Hf6ReZn5 (space group Cmmm), (001) surface
functional: PBEsol
specific surface energy: 2.08 J/m^2